At the HSE06@PBE level, NaZnHBr2 in Pmmm (at 10 GPa) shows a computed minimum direct band gap of 3.487 eV.